Calculated properties

According to r2SCAN shifted to the HSE06 gap, OsRb3H7 (space group Fmm2) has a refractive index at 589 nm (along a) of 1.83, a refractive index at 589 nm (along b) of 1.87 and a refractive index at 589 nm (along c) of 1.83.
According to r2SCAN+rVV10, Mo2TaSe6 (space group C2/m) has a mean Bader charge (Ta) of 1.85 e, a mean Bader charge (Mo) of 1.05 e and a mean Bader charge (Se) of -0.66 e.
According to r2SCAN meta-GGA, AlPt7Sr2As3 (space group I-4m2) has a states at the Fermi level per eV per atom of its element (Sr 4d) of 0.15, a states at the Fermi level per eV per atom of its element (Pt 5d) of 0.35, a states at the Fermi level per eV per atom of its element (Al 3p) of 0.082, a states at the Fermi level per eV per atom of its element (As 4s) of 0.030 and a states at the Fermi level per eV per atom of its element (As 4p) of 0.34.
At the r2SCAN+rVV10 shifted to the HSE06 gap level, SnThLi2Se4 (space group P2/m) shows a calculated onset above band gap of 1.11 eV, an onset of direct absorption at 10 per μm of 2.58 eV, a direct absorption at 589 nm of 0.44 per μm and an efficiency of an ideal solar cell 0.5 μm thick by direct absorption of 10.4 %.
According to r2SCAN meta-GGA, Li2SmSbSe4 (space group P2/m) (remark: 4f levels left out) has an energy above hull of 13 meV/atom, a density of 5.26 g/cm³ and a formation energy with spin-orbit coupling of -1.311 eV/atom.
At the r2SCAN+rVV10 level, C13H8AgF3N4O3S2 (space group P-1) shows an electron density of states mass of 5.4 m_e, an effective density of conduction states at 300 K of 3.2e+20 per cm³, a distance to the next conduction band of 0.01 eV, a hole density of states mass of 14 m_e, an effective density of valence states at 300 K of 1.3e+21 per cm³ and a distance to the next valence band of 0.18 eV.
According to r2SCAN+rVV10, NpHg3Se2Cl6 (space group C2/m) has a site moments (Np) of 2.86 μB.
According to HSE06 hybrid DFT, C2H7AgN6O (space group P21/c) has a calculated least direct gap of 4.52 eV and a calculated band gap with spin-orbit coupling of 4.50 eV.
According to r2SCAN meta-GGA, Ga2AuCuY (space group P4/nmm) has a permittivity at 633 nm (ε1) of -10 and a permittivity at 633 nm (ε2) of 14.
According to r2SCAN meta-GGA, Cu3Sc2 (space group Fdd2) has an elastic constant (C11) of 123 GPa, an elastic constant (C12) of 87.5 GPa, an elastic constant (C13) of 89.8 GPa, an elastic constant (C22) of 122 GPa, an elastic constant (C23) of 90.3 GPa and an elastic constant (C33) of 128 GPa.
At the r2SCAN meta-GGA level, Ga2AuMg6 (space group Immm) shows a mean Bader basin volume (Mg) of 8.3 Å³, a mean Bader basin volume (Au) of 50.3 Å³ and a mean Bader basin volume (Ga) of 49.8 Å³.
At the r2SCAN meta-GGA level, Mg3Sr4F14 (space group P-62m) shows an energy of formation of -4.04 eV/atom.